According to r2SCAN, a (001)-oriented surface of LaOSe (I4_1/acd) has an ionization energy of 4.95 eV.

According to r2SCAN, the (20-1) surface of Be2Si3O8 (C2) has an ionization energy of 8.22 eV.

At the r²SCAN+rVV10 level, a (0001)-oriented surface of In2SeS2 (R-3m) shows an ionization energy of 6.90 eV.

According to r²SCAN+U, the (11-1) surface of Cu2MnSnO4 (P2/m) has an ionization energy of 4.85 eV.

At the r2SCAN level, a (010)-oriented surface of LiGaGe2N4 (Pmn2_1) shows an ionization energy of 5.39 eV.

At the r2SCAN level, a (001)-oriented surface of K2CdZn2GeTe6 (C2/c) shows an ionization energy of 4.71 eV.

According to r²SCAN+rVV10, a (001)-oriented surface of BeO (Pnma) has an ionization energy of 6.49 eV.

According to r2SCAN, a (101)-oriented surface of PdGa2Te4 (I4/m) has an ionization energy of 5.50 eV.